First-principles data

Ga3Al2N2As3 (space group R3m), -0.75% uniaxial strain along [0001] | DFT (PBE) | strain averaged over the two transverse directions 0.193 %
ordered Bi2S1.5Te1.5 (space group R3m), under uniaxial strain of -1% in the [1-100] direction | PBE+D3(BJ) | strain averaged over the two transverse directions 0.338 %